Calculated properties

rVV10+SOC run on monoclinic MoTiSe2Te2 (space group P2/m), at the lattice parameters of HfTiSe2Te2 finished: magnetic moment = 0.34 μB/atom
DFT-r2SCAN run on Au3TaSSe3 (space group R3m) finished: lowest q = 0 optical phonon frequency ν_opt (minus sign if imaginary) = 23.03 cm⁻¹